{"compound": "AgInO2(01-12) (R-3m)/InSb(100) (F-43m) interface", "method": "r2SCAN+rVV10", "work per unit area to separate the interface into two free surfaces [J/m^2]": 0.87, "closest atomic contact across the interface [Å]": 2.15, "interface dipole barrier [eV]": 0.17}
{"compound": "Ag in Au", "method": "DFT (r2SCAN)", "slope of SFE versus solute concentration [mJ/m² per at.%]": -0.065, "γ_SF of the pure metal [mJ/m²]": 32.428, "ΔV per solute atom [Å³]": -0.352}
{"compound": "Ag2O3(010) (Fdd2)/SiC(110) (F-43m) interface", "method": "r2SCAN+rVV10 with HSE06 band edges", "valence band discontinuity ΔE_v (positive if higher in the film) [eV]": 0.17, "conduction band discontinuity ΔE_c (positive if higher in the film) [eV]": -0.36}
{"compound": "Si(111)–Hf5Si3 interface, with interfacial Ge", "method": "DFT (r2SCAN)", "interfacial energy per unit area (γ_int) [J/m^2]": 1.08}
{"compound": "F-terminated diamond(110)–Cu interface", "method": "r2SCAN with HSE06 band edges", "remark": "this method failed its lab check", "Schottky barrier to the conduction band [eV]": 0.90, "Schottky barrier to the valence band [eV]": 4.40}
{"compound": "interfacial germanium impurity on silicon lattice sites, TiN(001) on Si(001)", "system": "at a coverage of 1.35 × 10¹⁴ atoms cm⁻²", "method": "hybrid DFT (HSE06)", "remark": "a coarse k-mesh; an idealized interface; the same calculation in r2SCAN failed its lab check", "electron barrier change due to interface doping, Φ_Bn(doped) − Φ_Bn(clean) [eV]": -0.01}
{"compound": "BaTiO3(010) (Amm2) with a PtCoO2(01-12) (R-3m) overlayer", "method": "r2SCAN+rVV10 with HSE06 band edges", "remark": "this method failed a lab check: a barrier's change between two metals on one substrate", "Schottky barrier to the conduction band [eV]": 0.44, "Schottky barrier to the valence band [eV]": 3.07}
{"compound": "Cu3Hf on amorphous Al2O3", "method": "DFT (r2SCAN)", "remark": "a learned potential made the glass", "metal work function after separation from the dielectric [eV]": 3.966, "work of adhesion W_ad for rigid separation [J/m^2]": 1.799}
{"compound": "GaSb(110) (F-43m)/CsICl2(10-11) (R-3m) interface", "method": "r2SCAN+rVV10", "work per unit area to separate the interface into two free surfaces [J/m^2]": 1.06, "closest atomic contact across the interface [Å]": 2.27, "interface dipole barrier [eV]": -0.53}
{"compound": "Sc3Si5 on AlGaAs2(110)", "method": "r2SCAN with HSE06 band edges", "remark": "this method failed a lab check: a barrier's change between two contacts on one III–V crystal; this method failed a lab check: a barrier's change between two nitrides or other such compounds on Si or Ge", "Schottky barrier to the conduction band [eV]": 0.77, "Schottky barrier to the valence band [eV]": 0.97}
{"compound": "Zr3Hf deposited on a-Al2O3", "method": "DFT (r2SCAN)", "remark": "a learned potential made the glass", "metal work function after separation from the dielectric [eV]": 3.396, "work of adhesion W_ad for rigid separation [J/m^2]": 3.562}
{"compound": "AlGaSb2(110)–Co2Si interface", "method": "DFT (r2SCAN)", "interfacial energy per unit area (γ_int) [J/m^2]": 1.19}